* amorphous SiO2 slab bearing 4.1 OH per square nanometer of surface, band of the bend of OH bonded to Si (mixed with the antisymmetric Si-O stretch of OH bonded to Si; motion of the slab's own bonds; the 2nd highest in wavenumber of 4 such; one mode per cell) at the reacting site before the step O-H* + HfCl4 → O-HfCl3* + HCl, cell area 1.5 nm²: r2SCAN+rVV10 (remark: one small patch, and a learned potential made the glass) assigned motion's contribution to the vibrational band 43 %